Calculated properties

DFT (r2SCAN) predicts that the (O_Te + Te_O) defect complex in α-TeO2 (charge: 0) (remark: ends as another defect, in which an exchanged atom lies far from the site that it was given) has a ΔE for site exchange of a nearby atom pair of 6.21 eV.
DFT (r2SCAN) gives the (In_Ru + Ru_In) defect complex in RuIn3 (space group P42/mnm) (charge: 0) a ΔE for site exchange of a nearby atom pair of 3.97 eV.